{"compound": "triclinic Na3LiRuO5", "space_group": "P-1", "method": "r2SCAN shifted to the HSE06 gap", "n (λ = 589 nm, E at 34° to c)": 1.16, "principal refractive index at 589 nm (55° from a)": 1.75, "refractive index for 589 nm light polarised at an angle of 36° to the b-axis": 2.23}
{"compound": "trigonal Ca4Ta2O9", "space_group": "P-3c1", "method": "DFT-r2SCAN", "avg. Bader vol. (Ca) [Å³]": 11.9, "avg. Bader vol. (Ta) [Å³]": 9.4, "avg. Bader vol. (O) [Å³]": 15.0}
{"compound": "tetragonal CuInSiTe4", "space_group": "I-4", "method": "r2SCAN+rVV10", "CBM effective mass [m_e]": 0.58}
{"compound": "orthorhombic TlYZnSe3", "space_group": "Cmcm", "method": "r2SCAN+rVV10", "heat of formation [eV per atom]": -1.32}